DFT results

| compound | space group | system | method | remark | result | experimental value |
|---|---|---|---|---|---|---|
| Ag1 Li2 P1(0001) surface | P6_3/mmc | 11.5 Å film | r2SCAN | doubtful: it includes the strain energy of another functional's geometry | specific surface energy 0.51 J m-2 | - |
| L10 PtNi(110) surface | - | 9.5 Å film | PBEsol | - | near-Fermi-level density of states (DOS, window half-width ≈ 0.2 eV) 2.189 states/eV per atom | - |
| As1 Ga1 | - | - | HSE06@PBE | - | theoretical minimum vertical band gap 1.233 eV | band gap 1.42 eV (cubic, direct) |
| W3MoSe4Te4 | Cm | neutral W vacancy (next to 5 Se and 1 Te), 24-atom cell, from the pure elements | PBE+D3(BJ) | - | ΔEf 4.09 eV | - |
| β-Si3N4(0001) surface | - | 7.2 Å film | LAK | - | EA 3.46 eV | Si3N4 (amorphous): electron affinity 2.1 eV |
| Be2 Cd2 Hg1 Te5 | Cm | substitutional arsenic impurity at the tellurium site (next to 1 Cd and 3 Hg), 1 in 15 | LDA | - | lattice constant a 7.347 Å; b 4.248 Å; unit-cell parameter c 17.95 Å; average bond length at the dopant site (4 nearest neighbors) 2.517 Å; relative change in mean atomic volume -2.018 % | - |
| C2 Ge1 Si2 Sn1 | P3m1 | neutral carbon vacancy (next to 1 Si), 24-atom cell | PBE | - | near-Fermi-level density of states (DOS, window half-width ≈ 0.4 eV) 0.247 states/eV per atom | - |
| Mg4 Se3 Te1 | P-43m | neutral magnesium vacancy, 32-atom cell | r2SCAN | - | net magnetic moment of the simulation cell (spin only) 2.001 μ_B; largest atomic spin magnetic moment 0.334 μ_B | - |